| Formula | Space group | Case | Functional | Remark | Result |
|---|---|---|---|---|---|
| Ge-doped rutile TiO₂ (1 Ge replacing Ti in 8 formula units) | - | stress-free, space group C2/m, the ideal rutile cell's axes a ≤ b, single domain at 0 K and fixed strain | DFT-PBEsol | the same calculation in r2SCAN+rVV10 missed its lab check; undoped rutile TiO2 comes out much too soft | large-signal ε_r (E ∥ c, ±1 MV/cm) 171; induced polarization along c at 1 MV/cm 15.01 μC/cm2; charged energy density for a c-axis field of 1 MV/cm 6.88 J/cm³ |
| GaN | - | H interstitial neighboring a Ga monovacancy, net spin 1 μB at charge -1 and 0 μB at charge -2 | r2SCAN + one-dimensional multiphonon theory with HSE06 coupling | other routes probably dominate; depends on where the coupling is taken; such values missed their lab check badly, and real capture can be far faster | electron-capture cross section of the -1 charge state at room temperature, direct multiphonon process 2.3e-20 cm² |
| cubic AlN | F4̄3m, no. 216 | Y_Al at the (111) intrinsic stacking fault, charge 0 | r2SCAN (VASP) | - | relaxation volume at a bulk-like site far from the fault plane 13.0 Å^3 |
| α-cristobalite SiO₂(101) surface with a single-silanol density of 4.9 nm⁻² | - | reaction O-Si(nPr)Cl2* + H2O → O-SiCl2(OH)* + C3H8 (co-reactant's ligand exchange; following O-H* + Si(nPr)Cl3 → O-Si(nPr)Cl2* + HCl; the grafted Si is bonded to one O of the surface), 1.63 nm² cell | transition-state theory on r2SCAN+rVV10 | this method missed its lab check on barriers; a higher saddle may lie on the way | log10[k(300 °C)/s⁻¹], starting from the adsorbed state -6.8; log10[k(400 °C)/s⁻¹], starting from the adsorbed state -4.1 |
| reaction 6 Al(CH3)3(g) + 1/2 [ScCl3]2(g) → Al3Sc(s) + 3 AlCl(g) + 18 CH3(g) | - | - | optB88-vdW//rev-vdW-DF2 | this method missed its lab check, putting depositions too far uphill | ΔE_rxn (electronic) 36.68 eV; reaction free energy at 200 °C with each gas at 1 bar 25.88 eV; reaction free energy at 300 °C with each gas at 1 bar 23.97 eV; reaction free energy at 400 °C with each gas at 1 bar 22.09 eV |
| gas-phase dissociation ZnEt(CF3)⁺ → ZnEt⁺ + CF3 | - | - | ωB97M-V//ωB97X-D3(BJ) | not checked against measurements | ΔE_diss(0 K) 0.99 eV |
| adsorbed BF + adsorbed H → adsorbed HF + adsorbed B over Ir(211) | - | - | RPBE//rev-vdW-DF2 | - | activation barrier from reactants adsorbed at infinite separation 1.92 eV |
| O-terminated TiN(111) with 1 ML O on the sites of the next N layer and H on 1/3 of the O atoms | - | acetylacetone (enol) adsorbed, 0.93 nm² cell | r2SCAN+rVV10 | not checked against measurements | E_ads of the molecule (negative = bound) -1.06 eV |